Within DD-PBE0, interstitial F in amorphous In-Zn oxide (In:Zn = 2:1) (at a site where it rests at charge -1 as a fluoride ion, with F bonded to Zn at 1.99 Å, Zn at 2.17 Å, In at 2.55 Å, Fermi level at the conduction band minimum, against ½F2) (remark: a learned potential made the glass; not checked against measurements; one site in one model) is found to have a formation energy (charge -1) of -3.14 eV.
Within HSE06, Ni interstitial impurity inside a free-standing trigonal-prismatic (2H) MoTe2 monolayer (remark: a hybrid suits the metal reservoir poorly; not checked against measurements) is found to have a formation energy when neutral (from fcc Ni) of 0.91 eV.